[rev-vdW-DF2] dissociation of adsorbed CNH into CN* and H* on Si-terminated t-WSi2(112) (tetragonal): N-H bond length in the transition state (breaking bond) = 1.26 Å, imaginary frequency of the transition state (magnitude, rigid slab) = 1022 1/cm, net atomic Bader charges summed over the adsorbate in the transition state = -0.72 e, ZPE(TS) − ZPE(reactant state) = -0.21 eV
[B2GP-PLYP-D3(BJ)//ωB97X-D3(BJ)] gaseous W(CO)2(PH3)⁺, doublet, cation of: dicarbonyl(phosphine)tungsten (remark: a ground state's spin is unsure): change in electronic energy from doublet to quartet = 0.32 eV